Computed values

We ran PBEsol on alpha-quartz silicon dioxide (space group No. 154) and found that its energy relative to the I-4m2 structure is -23.70 meV/atom.